We ran hybrid DFT (HSE06) on a (100)-oriented V₂HfP surface (space group #63) (t_film = 6.7 Å) and found that its vacuum work function is 3.40 eV.
When a (100)-oriented Ga₅Mn₂ surface (space group #127) (t_film = 13.0 Å) is calculated with hybrid DFT (HSE06), the vacuum work function is 4.03 eV.
We ran BEEF-vdW on ordered Ba₀.₅Ca₀.₅P (space group #187) and found that its elastic constant C44 is 25.97 GPa, its Poisson's ratio (Voigt–Reuss–Hill average) is 0.247, its polycrystalline longitudinal sound velocity is 4.792 km s⁻¹, its polycrystalline transverse sound velocity is 2.778 km s⁻¹ and its elastic-constant Debye temperature T_D is 297.3 K.
When a (001) slab of PdV (t ≈ 12 Å, outermost Pd atoms replaced with Ag) is calculated with DFT (LDA), the vacuum work function is 4.69 eV.
When Ru5RhPt2 (space group P3m1) is calculated with PET-OMAD-S (machine-learned potential), the cell volume per atom is 13.8 A^3/atom.
We ran DFT-PBEsol on Zn-site Ga (GaZn) in ZnAu₃ (space group #187) (1-in-9 replacement) (remark: doubtful) and found that its average DOS within approximately ±0.4 eV of the Fermi level is 0.378 states/eV per atom.
We ran DFT (r2SCAN) on In₂CdGeN₄ (space group #121) and found that its directionally averaged hole effective mass (harmonic mean) is 0.161 m₀, its shear modulus (VRH average) is 63.78 GPa, its aggregate Young's modulus Y (VRH) is 167.7 GPa, its elastic constant C11 is 211.4 GPa, its elastic constant C12 is 121.7 GPa and its elastic constant C13 is 128.5 GPa.
We ran hybrid DFT (HSE06) on a (100)-oriented Al₂ZnY₈ surface (space group #12) (t_film = 8.8 Å) and found that its vacuum work function is 3.23 eV.
When B-site Al (AlB) (site 1 of 3) in YB₄ (space group #127) (1-in-32 replacement) is calculated with r²SCAN+SOC, the energy of substitution is 5.20 eV.
When a neutral Al-on-Cu antisite defect (AlCu) in Al₆CuAg (space group #225) (pure-element reservoirs, 32-atom supercell) is calculated with MACE-MPA-0 (machine-learned potential), the E_form is 0.05 eV.
When VMoO5 (space group P4/n) is calculated with r²SCAN+D3(BJ) (remark: doubtful), the computed width of the largest electronic gap close to E_F is 1.543 eV. When it is measured, the optical gap is 0.9 eV (direct allowed plot, lower of two edges, photoacoustic spectroscopy).
When a (010)-oriented ZnLa₂Ca surface (space group #71) (t_film = 10.8 Å) is calculated with DFT (r2SCAN), the mean nearest-neighbour (NN) spacing is 3.137 Å, the geometric slab thickness excluding atomic radii is 8.700 Å and the min. internuclear distance is 3.046 Å.